Co3PdPt2 (Amm2, no. 38), in the Co3PdNi2 lattice by r2SCAN → net moment 1.16 μB per atom
ordered Hf0.5Zr0.5O2 (P-4m2, no. 115), (001) plane strained biaxially by +1.2% by AM05 (remark: doubtful) → hole mass (harmonic mean over directions) 1.487 m_e
BaZnO2 (P4/nmm) by r2SCAN → computed smallest direct gap 3.244 eV
Zr3S2Se2Te2 (P3m1, no. 156), P3m1 configuration, 26% heteroatomic pairs by PET-OMat-S (machine-learned potential) (remark: doubtful: it includes the strain energy of another functional's geometry) → energy of formation -1.11 eV per atom
C6H8Cl4Hg2N2 (P-1, no. 2) by rVV10 → mean electron mass 1.53 electron masses
Ti3Ga3Al2 (Pmmm, no. 47) by r²SCAN+SOC → volume 15.6 Å³ per atom
Sc3Au2Hg (P4/mmm, no. 123) by HSE06 → density of states within about 0.2 eV of the Fermi level 0.452 states/eV per atom
C20H28Br2O4 (P21/c, no. 14) by r²SCAN+D3(BJ) → energy of formation -0.26 eV per atom
WPd4Ag (Pmmm, no. 47) by EAM (force field) → shear modulus (Hill average) 28.95 GPa, Young's modulus (Hill average) 81.94 GPa, Poisson's ratio (Hill average) 0.415, longitudinal speed of sound in a polycrystal 3.978 km/s, transverse speed of sound in a polycrystal 1.517 km/s, elastic Debye temperature 204.2 K
TiRh (P4/mmm, no. 123), uniaxial strain ∥ [001]: -3% by r2SCAN → computed band gap 0.00 eV [experiment: unstrained TiRh (phase not stated): band gap = 0 eV (a metal, no gap)]
C6H14N4O4Te2 (P-1, no. 2) by rVV10 → lowest optical phonon at the zone centre (negative if imaginary) 41.47 cm⁻¹
CdO (P63mc, no. 186) by SCAN → energy of formation -1.17 eV per atom [experiment: CdO (cubic, Fm-3m): formation enthalpy = -258.4 kJ/mol (298 K)]
Ga4B3As7 (R3m, no. 160), (0001) plane strained biaxially by -1% by r2SCAN → volume 18.5 Å³ per atom
Na2YAsO4 (P2/m, no. 10) by OFR2 → hole mass (harmonic mean over directions) 1.010 m_e
GeSb4STe6 (P-3m1, no. 164) by optB88-vdW (remark: doubtful: it includes the strain energy of another functional's geometry) → energy of formation -0.16 eV per atom
Sn3Se4 (C2/m, no. 12), (001) plane strained biaxially by -1% by PBEsol → density of states within about 0.2 eV of the Fermi level 0.377 states/eV per atom, energy relative to the unstrained cell 1.107 meV/atom, mean in-plane stress, positive in tension -0.645 GPa